DFT results

ZrTi (P-3m1), 2 + 2 superlattice by optPBE-vdW → mean atomic volume 20 Å3/atom
CdZn3Te4 (No. 115) by PBEsol+U → mean atomic volume 29 Å3/atom